DFT results

* hydrogen-passivated Si(100)-2×1 surface with a single H on every dimer atom, Sn atom (in C6H18N3Sn; bonded to 3 N, and to Si of the surface) of the adsorbed product of the step Si-H* + Sn(NMe2)4 → Si-Sn(NMe2)3* + HNMe2, at a coverage of 0.85/nm²: r2SCAN ΔSCF on r2SCAN+rVV10 geometries (remark: not checked against measurements; the product may have lower forms) core-level Sn 3d5/2 binding-energy shift (relative to Sn bonded to 4 N in gaseous Sn(NMe2)4) -1.29 eV, initial-state part of the Sn 3d5/2 shift (relative to Sn bonded to 4 N in gaseous Sn(NMe2)4) 0.29 eV, final-state (screening) part of the Sn 3d5/2 shift (relative to Sn bonded to 4 N in gaseous Sn(NMe2)4) -1.58 eV
* gaseous tetramethoxotin (Sn(OMe)4), Sn atom (bonded to 4 O), isolated molecule: PBEsol ΔSCF on r2SCAN+rVV10 geometries core-level Sn 3d5/2 binding-energy shift (relative to Sn bonded to 4 C in gaseous SnMe4) 1.47 eV
* (0001) face of low quartz (α-SiO₂), terminated by geminal silanols at 9.7 per nm², Sn atom (in C8H26N4Sn; bonded to 4 N, and to O of the surface) of reacted Sn(NMe2)4 (turned into C8H26N4Sn (with H2 from the slab, on O)), at a coverage of 0.70/nm²: PBEsol ΔSCF on r2SCAN+rVV10 geometries (remark: not checked against measurements; other products may be lower) core-level Sn 3d5/2 binding-energy shift (relative to Sn bonded to 4 N in gaseous Sn(NMe2)4) 1.38 eV